DFT results

## Si monovacancy near the interface between Si3N4 and Si(001), 1.2 Å from interface 1 on the Si side
HISS results
remark: one site in one model; includes a wider rearrangement of the stack; the carrier is trapped on other atoms nearby; the same calculation in HSE06 missed its lab check
transition level above valence band of Si (-1/-2): 1.36 eV

## interstitial B near the interface of HfO2/SiO2 on Si(001) (model 2), 0.0 Å into the amorphous SiO2 from interface 3, the second interface of SiO2 with HfO2, bonded to 2 O at charge +3, bonded to 2 Hf + 1 O at charge -1
HSE06 results
remark: one site in one model; one charge is only metastable; includes a wider rearrangement of the stack; the defect moves or rebonds away from this site; not converged with the cell's size; its depth differs with its charge; this method missed its lab check
transition level above valence band of Si (+2/+1): -1.71 eV
transition level below conduction band of Si (+2/+1): 2.84 eV
transition level above valence band of amorphous HfO2 (+2/+1): 1.03 eV
transition level below conduction band of amorphous HfO2 (+2/+1): 4.52 eV
transition level above valence band of amorphous SiO2 (+2/+1): 1.87 eV
transition level below conduction band of amorphous SiO2 (+2/+1): 5.60 eV